| crystal | space group | functional | VB1–VB2 splitting [eV] |
|---|---|---|---|
| LaAgNb2O7 | I-4m2 | r²SCAN | 0.00 |
| Ag3NbCl8 | C222 | r2SCAN+rVV10 | 0.18 |
| RbKGeSeS2 | C2/m | r2SCAN+rVV10 | 0.12 |
| LiInCl2 | Ima2 | r2SCAN+rVV10 | 1.05 |
| Ga2AsS4 | P4/nnc | r²SCAN | 0.00 |
| C14H12N2O4 | P-1 | r2SCAN+rVV10 | 0.08 |
| KNaTeBr6 | P312 | r2SCAN+rVV10 | 0.31 |
| Cs3YTa2O8 | P-3m1 | r²SCAN | 0.00 |
| Ba9Nb2O(CN2)N8 | P-1 | r²SCAN | 0.00 |
| FrPb2F5 | I4/mmm | r2SCAN+rVV10 | 0.03 |
| PaBr5 | P21/c | r2SCAN+rVV10 | 0.00 |
| ilmenite-type ZnTiO3 | R-3 | r²SCAN | 0.00 |
| Ca2SeBr2 | P-3m1 | r2SCAN+rVV10 | 0.00 |
| Cs4Mg3CdF12 | R-3m | r²SCAN | 0.00 |
| SrSnSiO5 | C2/c | r²SCAN | 0.22 |
| C12H14Cl2N6O4 | P-1 | r2SCAN+rVV10 | 0.00 |
| LaZnBiO | P4/nmm | r²SCAN | 0.00 |
| NaRaTiNbO6 | F-43m | r²SCAN | 0.00 |
| C5H6O4 | P-1 | r2SCAN+rVV10 | 0.00 |
| V2WO8 | Cm | r²SCAN | 0.01 |
| BaP | Pbca | r2SCAN+rVV10 | 0.07 |
| C7H5Cl2NS | P21/c | r2SCAN+rVV10 | 0.00 |
| Ba2ScVO6 | Fm-3m | r²SCAN | 0.00 |
| liberite (Li2BeSiO4) | - | r²SCAN | 0.00 |